Simulation summary

DFT-r2SCAN gives a neutral native O interstitial (O_i) in rutile-type IrO2 (periodic cell with 24 atoms) a mean density of states in a window of roughly ±0.4 eV centred on E_F of 0.454 states/eV per atom.
PET-MAD-S 1.6 (machine-learned potential) predicts that Mg2Cd2HgS5 in R3m, rhombohedral has an E_f of -1.04 eV atom⁻¹.
DFT-PBE gives CuAu-ordered AlInAs2 a ρ of 4.596 g/cm^3, a mean nearest-neighbour (NN) spacing of 2.541 angstrom, an In–neighbour distance averaged over the 4 closest atoms of 2.654 angstrom and an Al–neighbour distance averaged over the 4 closest atoms of 2.504 angstrom.
DFT-PBE gives Si substituting for Al in AlBN2 in P-4m2 (1 in 8) a theoretical largest spacing between adjacent energy levels near the Fermi level of 3.061 eV and a theoretical HOMO-LUMO energy gap ΔE_HL of 0.000 eV.